Q: What does r2SCAN give for monoclinic scandium oxyiodide (ScOI) (C2/m)?
A: The electronic permittivity is 4.77.

Q: What does r2SCAN give for rhombohedral TiTaN3 (R3c)?
A: The electronic permittivity is 13.30, the lowest optical vibration at Γ is 5 cm⁻¹ and the highest vibration at Γ, with the longitudinal shift is 855 cm⁻¹.